According to HSE06, a S<sub>Si</sub>-Cl<sub>i</sub> pair in Si (charge 0, spin 1/2, about Cs symmetry, nucleus: Si with 4 Si at 2.35 to 2.36 Å, 5.61 Å from the atom with the most spin, mean of 2 alike) (remark: the isotropic part lacks core polarization) has a principal ²⁹Si hyperfine value (smallest in size) of -33.8 MHz, a principal ²⁹Si hyperfine value (middle in size) of -34.1 MHz and a principal ²⁹Si hyperfine value (largest in size) of -39.7 MHz.